According to HISS, a S-on-Se substitution (3-fold site) in a sheet of As2Se3 (1 out of 27) (remark: doubtful) has an IP of 5.87 eV.